r²SCAN run on Co2CrOs (Cmcm, No. 63), 189Os Mössbauer resonance finished: Os Mössbauer quadrupole coupling constant e²qQ = 4.82 mm/s, principal EFG component V_zz at the Os site = 6.77 ×10²¹ V/m², η_Q(Os) = 0.28
r²SCAN + SOC run on Fe2Rh3Sr (P6/mmm, No. 191) finished: magneto-crystalline anisotropy energy density K_MCA = -0.30 MJ/m³, magnetic anisotropy energy (MAE) = -0.097 meV per magnetic atom
r²SCAN + SOC run on Ni8Pt2Ru (P-1, No. 2) finished: orbital moment of Ru with magnetisation in the [−0.40 1 0.16] direction = 0.051 μ_B, orbital moment of Pt with magnetisation in the [−0.40 1 0.16] direction = 0.113 μ_B, orbital moment of Ru with magnetisation in the [1 0.48 0.27] direction = 0.047 μ_B, orbital moment of Pt with magnetisation in the [1 0.48 0.27] direction = 0.111 μ_B
r²SCAN run on Ga2GeSe (I-42d) finished: √⟨u_c²⟩ of Ga at 298 K = 0.103 angstrom, √⟨u_⊥c²⟩ of Ga at 298 K = 0.103 angstrom, √⟨u_c²⟩ of Ge at 298 K = 0.094 angstrom, √⟨u_⊥c²⟩ of Ge at 298 K = 0.096 angstrom, √⟨u_c²⟩ of Se at 298 K = 0.092 angstrom, √⟨u_⊥c²⟩ of Se at 298 K = 0.091 angstrom
r²SCAN run on Ni4PdPt (Pmmm) finished: η_Q(Pd) = 0.27, principal EFG component V_zz at the Pt site = -9.06 ×10²¹ V/m², η_Q(Pt) = 0.62
r²SCAN with HSE06 band edges run on B6O13Zn4 (I-43m, No. 217), Cl-for-O substitution, at (0, 0, 0), Wyckoff 2a (remark: further charges may be stable) finished: transition level (+/-) below E_c = 0.42 eV
r²SCAN run on CuGa4IrY2 (Amm2, No. 38), 193Ir Mössbauer resonance finished: quadrupole splitting (QS) at the Ir site = 1.96 mm/s, principal EFG component V_zz at the Ir site = 12.5 ×10²¹ V/m², η_Q(Ir) = 0.32
r²SCAN + SOC run on Co8Mg3Sc (P3m1, No. 156) finished: magneto-crystalline anisotropy energy density K_MCA = 0.77 MJ/m³, magnetic anisotropy energy (MAE) = 0.096 meV per magnetic atom, magnetocrystalline anisotropy field μ₀H_A = 2.2 T, magnetic hardness parameter κ = 1.10, theoretical (BH)_max = 158 kJ/m³
r²SCAN+rVV10 run on Cu(111) on SiO2(111) (α-cristobalite structure) (remark: this method failed a lab check: a work of adhesion's change between two substrates) finished: W_sep = 0.26 J/m2, min(W_sep, 2γ_metal) = 0.26 J/m2, contact angle = 149 deg [experimental value: Cu on SiO2: work of adhesion 1.44 J/m² (1273 K, solid metal, contact angle)]
r²SCAN run on CScY2Zn (P4/mmm, No. 123) finished: Y 4d partial density of states at the Fermi level per eV per Y atom = 0.76, Sc 3d partial density of states at the Fermi level per eV per Sc atom = 0.71, Zn 3d partial density of states at the Fermi level per eV per Zn atom = 0.012, C 2p partial density of states at the Fermi level per eV per C atom = 0.076
r²SCAN run on CoV7 (I4/mmm, No. 139) finished: elastic constant C11 = 266 GPa, elastic constant C12 = 168 GPa, elastic constant C13 = 136 GPa
HSE06 + SOC run on Tl3VSe4 (I-43m), electrons finished: peak thermoelectric power factor per relaxation time at 300 K = 32 ×10¹⁰ W/(m K² s), peak thermoelectric power factor per relaxation time at 600 K = 48 ×10¹⁰ W/(m K² s), peak thermoelectric power factor per relaxation time at 900 K = 55 ×10¹⁰ W/(m K² s)
r²SCAN+rVV10 run on Pnma SrV2O6(101) on P42/mbc PdSe(110) finished: W_sep = 0.33 J/m2, minimum interfacial distance = 3.15 angstrom, interfacial dipole shift = 0.69 eV
r²SCAN with HSE06 band edges run on Al2Se4Zn (I-4, No. 82), native Al interstitial, at the allowed chemical potentials that minimize its formation energy finished: E_f(q = +3, E_F = E_VBM) = -4.07 eV, E_f(q = +2, E_F = E_VBM) = -1.61 eV, E_f(q = +1, E_F = E_VBM) = -0.02 eV, E_f(q = -1, E_F = E_VBM) = 6.20 eV
r²SCAN run on Ag2AuBa8 (C2/m, No. 12) finished: principal EFG component V_zz at the Ag site = -3.79 ×10²¹ V/m², η_Q(Ag) = 0.83, principal EFG component V_zz at the Au site = -11.7 ×10²¹ V/m², η_Q(Au) = 0.89, absolute value of the nuclear quadrupole coupling constant of gold = 155 MHz, max. NQR freq. (Au) = 87.4 MHz
r²SCAN + SOC run on Ni9PdAl2 (P4/mmm) finished: magneto-crystalline anisotropy energy density K_MCA = -0.33 MJ/m³, magnetic anisotropy energy (MAE) = -0.040 meV per magnetic atom
GW (G₀W₀@HSE06) run on CoGaMnTa (F-43m, No. 216) finished: computed band gap E_g = 0.67 eV
r²SCAN+rVV10 run on SeTa2Te2 (C2/m, No. 12) finished: elastic constant C25 = 1.2 GPa
r²SCAN+rVV10 shifted to the HSE06 gap run on C23H12OS2 (C2, No. 5) finished: direct-transition absorption onset at α = 10 × 10⁴ cm⁻¹ = 1.44 eV
r²SCAN + SOC run on BaCrCuS3 (Cmcm, No. 63) finished: μ_orb of Cr (spins ∥ b) = -0.026 μ_B, orbital moment per Cr atom (M ∥ a) = -0.024 μ_B
r²SCAN run on La2IrPt3Sn4 (P-4m2) finished: principal EFG component V_zz at the Ir site = -11.9 ×10²¹ V/m², η_Q(Ir) = 0.00
r²SCAN run on Au2GaMg3 (Immm, No. 71) finished: principal EFG component V_zz at the Au site = -4.13 ×10²¹ V/m², η_Q(Au) = 0.54, absolute value of the nuclear quadrupole coupling constant of gold = 54.7 MHz, max. NQR freq. (Au) = 28.6 MHz
r²SCAN run on RbC4O2N2H3S (C2/m, No. 12), 300 K finished: lattice contribution to the b-axis thermal conductivity = 1.6 W/(m K), κ_L,c = 0.72 W/(m K)
r²SCAN+U run on HfO7Si2V (C2, No. 5) finished: one-dimensional rms displacement of Hf atoms at 298 K = 0.057 angstrom, one-dimensional rms displacement of V atoms at 298 K = 0.068 angstrom, one-dimensional rms displacement of Si atoms at 298 K = 0.060 angstrom, one-dimensional rms displacement of O atoms at 298 K = 0.084 angstrom
r²SCAN run on AuBaCa (Pbca, No. 61), 197Au Mössbauer resonance finished: quadrupole splitting (QS) at the Au site = 0.92 mm/s, principal EFG component V_zz at the Au site = 7.78 ×10²¹ V/m², η_Q(Au) = 0.84
r²SCAN+rVV10 with HSE06 band edges run on Pm-3m MgPd(100) on P-3m1 BaMg2Bi2(10-11) (remark: this method failed a lab check: a barrier's change between two metals on one substrate) finished: p-type Schottky barrier = 0.07 eV
r²SCAN + SOC run on NTe3Y3 (P21/c, No. 14) finished: S (undoped, 600 K) = 508 μV/K
r²SCAN+rVV10 shifted to the HSE06 gap run on C18H12Cl4 (P21/c, No. 14) finished: theoretical maximum power conversion efficiency of a 0.5 μm thick solar cell from direct absorption = 11.6 %
r²SCAN + SOC run on AgSnAsTe3 (P21/m), holes (remark: The undoped crystal's own electrons and holes change the coefficient by 10 μV/K or more up to 10¹⁹ per cm³ at 600 K and up to 10²⁰ at 900 K, and the second set's often at heavier doping and lower temperature too. Those values, of which some even have their sign reversed, hang on the gap, and on giving electrons and holes the same relaxation time. r2SCAN usually makes a gap too narrow. HSE06 gives these bands a gap of 0.53 eV) finished: Seebeck coefficient S at T = 600 K and doping concentration 1e+18 cm⁻³ = -39 μV/K
r²SCAN run on cubic Laves phase Ir2U finished: principal EFG component V_zz at the Ir site = -21.9 ×10²¹ V/m², η_Q(Ir) = 0.00, absolute value of the nuclear quadrupole coupling constant of iridium = 431 MHz, max. NQR freq. (Ir) = 216 MHz
r²SCAN + SOC run on Eu2H2IBr (P4mm) finished: orbital contribution to the I magnetic moment with spins oriented along the c axis = 0.004 μ_B, orbital moment per I atom (M ∥ a) = 0.004 μ_B
r²SCAN+rVV10 run on MgHg2S3 (Cmc21) finished: r.m.s. amplitude of vibration of magnesium parallel to the a axis at 298 K = 0.129 angstrom, rms displacement u_rms of Mg along [010] at T = 298 K = 0.128 angstrom, √⟨u_c²⟩ of Mg at 298 K = 0.130 angstrom, r.m.s. amplitude of vibration of mercury parallel to the a axis at 298 K = 0.180 angstrom, rms displacement u_rms of Hg along [010] at T = 298 K = 0.181 angstrom, √⟨u_c²⟩ of Hg at 298 K = 0.188 angstrom